Calculated properties

formula & symmetry & case & method & ionization energy [eV] \\
\hline
Cu2CdGeSSe3(010) & No. 8 & 16.0 Å thick layer & PBEsol+D3(BJ) & 5.26 \\
InAsO4(100) & No. 141 & 10.3 Å thick layer & HSE06 hybrid DFT & 9.03 \\
AcSCl(110) & No. 216 & 22.1 Å thick layer & r2SCAN meta-GGA & 5.17 \\
Cd2Zn3S2Te3 & R3m & (11-20) surface, 6.3 Å film & HISS & 6.22 \\
Mg2PbS3(11-20) & No. 164 & 7.6 Å thick layer & HSE06 hybrid DFT & 5.38 \\
Mg2PbF6 & P-31m & (11-20) surface, 10.6 Å film & DFT (PBEsol) & 7.67 \\
RbCdGeAs2(010) & No. 2 & 15.6 Å thick layer & r2SCAN meta-GGA & 3.84 \\
NaCd2InS4(100) & No. 121 & 15.1 Å thick layer & HSE06 hybrid DFT & 6.50 \\
Cd4ZnSeTe4(11-20) & No. 160 & 8.9 Å thick layer & r2SCAN meta-GGA & 5.62 \\
MgLuAlO4(11-20) & No. 160 & 6.7 Å thick layer & BEEF-vdW & 5.85 \\
Hf2PtSe4Te2 & - & neutral platinum-on-selenium antisite (site 3 of 4) in a sheet, 27 atoms per supercell & r2SCAN meta-GGA & 5.04 \\
delafossite CuAlO2(11-20) & No. 166 & 10.0 Å thick layer & r2SCAN+D3(BJ) & 4.63 \\
CdZn4SeTe4(11-20) & No. 160 & 6.4 Å thick layer & HSE06 hybrid DFT & 5.85 \\
In3GaAl2N6(100) & No. 5 & 5.0 Å thick layer & rev-vdW-DF2 & 5.18 \\
CdZn3S2Se2(010) & No. 8 & 4.0 Å thick layer & r2SCAN+D4 & 6.14 \\
CsAuTe(001) & No. 51 & 21.8 Å thick layer & EV93 & 3.07 \\
MgZrN2 & I41/amd & (101) surface, 4.0 Å film & HISS & 5.21 \\
TaO2(110) & No. 88 & 6.8 Å thick layer & HSE06 hybrid DFT & 4.68 \\
Hg2Zn3Se4Te(010) & No. 44 & 4.2 Å thick layer & GAM & 4.73 \\
Y4ScAs5(001) & No. 87 & 8.5 Å thick layer & r2SCAN+SOC & 3.94 \\
SrSnF6 & Fm-3m & (001) surface, 4.4 Å film & r2SCAN meta-GGA & 9.10 \\
Li3CeSb2(10-10) & No. 164 & 11.8 Å thick layer & HSE06 hybrid DFT & 4.05 \\
Sr2GeO4(110) & No. 11 & 7.9 Å thick layer & AM05 & 3.43 \\
CuGaTe2 & - & film with its surfaces parallel to the (110) planes, approx. thickness 8 Å, Se instead of the outermost Te & HSE06 hybrid DFT & 5.45 \\
KAuCl4(001) & No. 14 & 6.0 Å thick layer & HSE03 & 7.52 \\
Bi2Sb2S3Te3 & No. 6 & free-standing 2D crystal, layer number N = 1 & HSE06+D3(BJ) & 5.59 \\
BaBi2O6(010) & No. 70 & 8.1 Å thick layer & DFT (PBEsol) & 6.42 \\
Mg4SeTe3(11-20) & No. 160 & 6.7 Å thick layer & DFT (PBEsol) & 5.71 \\
Cs2Zn2STe2 & C2/m & (110) surface, 12.4 Å film & HSE06 hybrid DFT & 4.21 \\
RhClI2 & No. 12 & free-standing 2D crystal, thickness of 2 layers & MS0 & 6.01 \\
YWN3(010) & No. 26 & 11.8 Å thick layer & r2SCAN meta-GGA & 5.18 \\
orthorhombic AgAlO2(100) & - & 13.4 Å thick layer & DFT (PBEsol) & 5.43 \\